r²SCAN predicts that beta-CdUO₄ has an E_form of -2.7 eV atom⁻¹.